At the transition-state theory on RPBE level, an Co monomer at a B step, the kind with triangular microfacets, on Co(0001) (remark: the same calculation in r2SCAN+rVV10 missed its lab check on barriers) shows a terrace diffusion hop rate per path at 25 °C of 4.2e+10 s⁻¹ and a terrace diffusion hop rate per path at 100 °C of 9.5e+10 s⁻¹.
According to transition-state theory on r²SCAN+rVV10, a single Al adatom at an A step (with a square microfacet) of Al(111) (remark: this method missed its lab check on barriers; only a scale, as the barrier is under 3 kT) has a terrace diffusion hop rate per path at 25 °C of 1.1e+12 s⁻¹, a terrace diffusion hop rate per path at 100 °C of 1.3e+12 s⁻¹, a terrace diffusion hop rate per path at 250 °C of 1.6e+12 s⁻¹ and a terrace diffusion hop rate per path at 400 °C of 1.7e+12 s⁻¹.
According to transition-state theory on r²SCAN+rVV10, a lone Sb adatom at a step of Mo(110) whose edge runs along a close-packed row (remark: this method missed its lab check on barriers; the slab's magnetism may be an artefact) has a terrace diffusion hop rate per path at 25 °C of 35 s⁻¹, a terrace diffusion hop rate per path at 100 °C of 5000 s⁻¹, a terrace diffusion hop rate per path at 250 °C of 1.4e+06 s⁻¹ and a terrace diffusion hop rate per path at 400 °C of 3.3e+07 s⁻¹.
At the transition-state theory on RPBE with PBEsol's prefactor level, one adsorbed Rh atom at a B-type step (triangular microfacet) of Rh(111) with an alternating Rh–Ni step edge (remark: the same calculation in r2SCAN+rVV10 missed its lab check on barriers; the program warned about an electronic state; functionals disagree on its spin; the slab's magnetism may be an artefact; the added element's arrangement is assumed) shows a terrace diffusion hop rate per path at 25 °C of 2.3e+09 s⁻¹, a terrace diffusion hop rate per path at 100 °C of 9.2e+09 s⁻¹, a terrace diffusion hop rate per path at 250 °C of 4.5e+10 s⁻¹ and a terrace diffusion hop rate per path at 400 °C of 1.1e+11 s⁻¹.